Formula & Space group & System & Method & Remark & Result \\
\hline
rhodium metal & Fm-3m, #225 & surface step with line direction [010] on the (100) plane, vicinal model: unreconstructed (701), single-height steps, terrace width = 13.2 Å & RPBE on rescaled PBEsol geometries & the same calculation in r2SCAN+rVV10 missed its lab check & ledge formation energy per edge repeat unit 351 meV; E$_{step}$ per unit length 91.2 meV/Å \\
H-Si(110) surface with each top Si atom singly terminated & - & etch step (*Si)(*SiH)2Si(OH) + HF(g) → (*Si)(*SiH)SiF(OH) + *SiH2 (HF breaking the Si-Si chain bond), 1.25 nm² supercell & r2SCAN+rVV10 & - & length of the newly formed Si–F bond in the product 1.63 angstrom; length of the newly formed Si–H bond in the product 1.50 angstrom \\
Mo(110) (clean surface) & - & O atom (bonded to C and Al, and to 2 Mo of the surface) of intact adsorbed AlMe2(OiPr), adsorbed at a surface density of 0.89 × 10¹⁴ per cm² & r2SCAN ΔSCF on r2SCAN+rVV10 geometries & its lab check passed, but had no case like this; at best metastable, as a reacted form is lower & O 1s BE (vs. E$_{F}$, one-point calibration to experiment) 532.10 eV \\
fluorinated m-ZrO$_{2}$(001), with 7.5 bridging F per nm², after adsorbing 5.6 HF per nm² & - & removal of one surface atom as ZrF4(g), surface unit cell of 1.07 nm² & rev-vdW-DF2//r2SCAN+rVV10 & not checked against measurements; a rebuilt layer, which a real surface needn't reach; an upper bound & ΔE$_{rem}$ (minimum over sites found, any ligands supplied by the surface) 3.40 eV \\
the gas-phase dissociative electron attachment e⁻ + SiHFBr2 → SiHFBr + Br⁻ & - & - & CCSD(T)//ωB97X-D3(BJ) & not checked against measurements & thermodynamic threshold (T = 0 K) 0.79 eV \\
a-InGaZnO$_{4}$ model prepared by cooling at 3 K/ps & - & Ga atom (bonded to 5 O; 3.41 Å from the defect) at an O vacancy holding two H (charge 0; as two H on metals; the missing O was bonded to 1 In, 1 Ga and 1 Zn; nearest metals Zn at 2.1 Å, In at 2.1 Å, Zn at 2.7 Å, Ga at 3.0 Å and Ga at 3.1 Å) & HSE06 on r2SCAN geometries & such values missed their lab check; a learned potential made the glass & ⁷¹Ga C_Q 14.8 MHz \\
gas-phase reaction Bi(vinyl)Cl2 → BiCl2 + vinyl & - & - & r2SCAN-D4//PBE0-D3(BJ) & not checked against measurements & bond strength as the dissociation enthalpy at T = 298 K 216.0 kJ/mol \\
polar Pca2₁ phase of ZrO$_{2}$ with 6.25 cat.% Cr and compensating vacancies on 1.56% of O sites & - & relaxed lattice parameters and positions (zero stress), one Zr$_{30}$Cr$_{2}$O$_{63}$ SQS, no configurational averaging & HSE06 & not checked against measurements & Hill bulk modulus, B$_{H}$ 192 GPa; shear modulus G (VRH) 97 GPa \\
amorphous 2:1:1 indium-gallium-zinc oxide & - & O atom (bonded to 3 In and 1 Ga; 2.90 Å from the defect) at interstitial H (charge +1; as a hydroxyl; nearest metals Zn at 2.3 Å, In at 2.6 Å, In at 2.7 Å, In at 2.9 Å and In at 2.9 Å) & r2SCAN & not checked against measurements; a learned potential made the glass; without the cell's charged background, about 0.2 eV higher per unit of positive charge; with the core hole its sign may differ & initial-state O 1s core-level binding energy shift relative to the O average in the defect-free film 0.40 eV; ΔE$_{B}$(O 1s, initial state) with respect to the same site in the defect-free cell 0.19 eV \\
missing O atom with F added, near the boundary of amorphous HfO$_{2}$ on amorphous InGa$_{3}$Zn$_{2}$O$_{8}$ & - & 0.1 angstroms inside the HfO$_{2}$ (amorphous) from interface 2 & HSE06 & one site in one model & net magnetic moment (spin only) in charge state +1 0.00 μ_B; nearest-neighbour distance of the F atom (F–Hf), q = +1 2.153 angstrom; IAO charge on the fluorine atom (q = +1) -0.56 e \\
F-transfer step from adsorbed PF$_{3}$ to the Co(0001) surface, PF$_{3}$* → PF$_{2}$* + F* & - & - & rev-vdW-DF2 & this method missed its lab check & forward barrier E$_{a}$,fwd, referenced to the adsorbed reactant 1.02 eV; transition-state energy referenced to the vapor-phase reactant -0.48 eV \\
AlN(0001), with NH2 on three in four of the top Al atoms and NH3 on the rest & - & trichloro(cyclopentadienyl)hafnium adsorbed, 1.00 nm² cell & transition-state theory on r2SCAN+rVV10 & not checked against measurements; the polar slab has an unscreened field & Arrhenius activation energy for molecular desorption (250 °C) 0.54 eV; log10 of the pre-exponential factor for molecular desorption in s⁻¹ at 250 °C 17.5; 150 °C rate constant for desorption as the intact molecule, as log10(k/s⁻¹) 11.0; 250 °C rate constant for desorption as the intact molecule, as log10(k/s⁻¹) 12.3; 350 °C rate constant for desorption as the intact molecule, as log10(k/s⁻¹) 13.1 \\
wurtzite GaN & P63mc & As on N's site next to a vacancy of Ga, charge -2, spin 1/2, about Cs symmetry, nucleus: Ga with 4 N at 1.87 to 1.98 Å, 3.09 Å from the atom with the most spin, mean of 3 alike & DD-PBE0 on HSE06 geometries & - & ⁶⁹Ga quadrupolar coupling constant C$_{Q}$ -24.4 MHz; local spin population from Voronoi analysis -0.001 electrons \\
ZrO$_{2}$ (polar orthorhombic, No. 29) doped with In and Ta on 12.5% and 12.5% of the cation sites respectively & - & relaxed lattice parameters and positions (zero stress), one Zr$_{24}$In$_{4}$Ta$_{4}$O$_{64}$ SQS, no configurational averaging & r2SCAN & not checked against measurements & orientationally averaged ε$_{∞}$ 5.04 \\
bare (111) face of Pt & - & one impact of a neutral 14.3 eV Xe atom, θ$_{i}$ = 45° from the normal, impact parameters b$_{1}$ = 0.70 Å and b$_{2}$ = 1.57 Å (both top-layer Pt), T$_{s}$ = 0 K, depth = 0 at the topmost host atom, negative above & r2SCAN molecular dynamics & one trajectory, not a mean & ΔE$_{pot}$ at 1.3 fs -0.07 eV; ΔE$_{pot}$ at 16.5 fs -0.11 eV; ΔE$_{pot}$ at 30.6 fs -0.11 eV; ΔE$_{pot}$ at 44.8 fs 0.02 eV; ΔE$_{pot}$ at 59 fs 0.57 eV; ΔE$_{pot}$ at 73.8 fs 1.99 eV \\
near-interface Ge dangling bond with two Si and one Ge back-bonds at SiO$_{2}$ on strain-relaxed Si$_{0.5}$Ge$_{0.5}$(001) & - & 1.4 Å into the Si0.5Ge0.5 from interface 1, Fermi level at the VBM of Si0.5Ge0.5, against H2 molecules & HISS & one site in one model; not checked against measurements & formation energy starting from the H-saturated site, charge state q = +1 0.74 eV; formation energy starting from the H-saturated site, charge state q = 0 0.88 eV; formation energy starting from the H-saturated site, charge state q = -1 1.77 eV \\